DFT results

Within DD-PBE0 on HSE06 geometries, gold replacing gallium (Au_Ga) in zinc-blende gallium arsenide (charge +1, spin 3/2, about C3v symmetry, nucleus: As with 3 Ga at 2.45 to 2.46 Å and 1 Au at 2.52 Å, 2.52 Å from the atom with the most spin, mean of 3 alike) (remark: the ground state is unsure; rough, as it's sensitive to the k-mesh) is found to have a CQ(⁷⁵As) of 31.8 MHz.